First-principles data

Task: estimate the DFT-PBE result for ZrTiSi4 [F222] (+1.2% uniaxial strain along [100]).
Answer: maximum first-shell Ti–neighbour separation r_max 3.303 Å and average strain perpendicular to the loading direction -0.179 %

Task: estimate the PET-OMat-S (machine-learned potential) result for TiMnSi2 [P21].
Answer: formation energy -0.45 eV/atom

Q: What does PET-OMAD-S (machine-learned potential) give for CaGaAl2As [P3m1] (-1% strain applied along the [0001] axis)?
A: The strain energy is 0.408 meV atom⁻¹ and the applied uniaxial stress (σ > 0 for tension) is -0.605 GPa.

Task: estimate the DFT-r2SCAN result for AuCuSn2 [P3m1] ((0001) biaxial strain, ε∥ = -3.6%, ε⊥ = 0).
Answer: density of states N(E) averaged over approximately EF ± 0.4 eV 0.298 states/eV per atom, strain energy 39.95 meV atom⁻¹ and average in-plane normal stress (+ tensile, − compressive) -9.041 GPa

Q: What does DFT-PBEsol give for In3GaP4 [Amm2] (+2.25% shear, axes [100] and [010])?
A: The lowest optical phonon frequency at Γ (imaginary shown as negative) is 51.19 cm-1.

Q: What does DFT-r2SCAN give for ZrN [P63/mmc] (-1% strain applied along the [0001] axis)?
A: The lowest optical phonon frequency at Γ (imaginary shown as negative) is 132.1 cm-1.

Task: estimate the DFT-PBEsol result for Co3Rh [P-6m2].
Answer: average band velocity magnitude at EF 2.979 10⁵ m/s, largest local spin magnetic moment μ_spin 1.718 μB, direction-averaged Drude plasma frequency 5.933 eV, Drude plasma frequency for light polarized in the basal plane 6.270 eV, intraband plasma frequency ωp (E ∥ c) 5.193 eV and bulk resistivity × MFP, directional mean 6.645 10⁻¹⁶ Ω m²

Task: estimate the HSE06@PBE result for MgHgW2O8 [P2].
Answer: calculated Eg^dir 4.150 eV

Q: What does DFT-PBEsol give for FeCo4Ni [P3m1] (biaxially strained by +0.5% in the (0001) plane)?
A: The average volume per atom is 10.7 Å³ per atom.

Q: What does PET-OMAD-S (machine-learned potential) give for Pd [Fm-3m] (-2% biaxial strain in the (001) plane)?
A: The strain energy is 3.492 meV atom⁻¹ and the average in-plane normal stress (+ tensile, − compressive) is -2.119 GPa.

Task: estimate the DFT-PBE result for ZnPtAgGa [F-43m].
Answer: calculated energy band gap 0.00 eV

Q: What does DFT-PBE give for Li2TaNbO6 [R3] (8 GPa)?
A: The average volume per atom is 10.3 Å³ per atom.